DFT (r2SCAN) gives Ag2 Cl4 Zn1 in I-42m a m_e* of 0.39 mₑ.